Simulation summary

Compound & Space group & Method & Volume per atom [A^3/atom] \\
\hline
Ga2In4N3As3 & Cm, #8 & GGA-PBEsol & 19.4 \\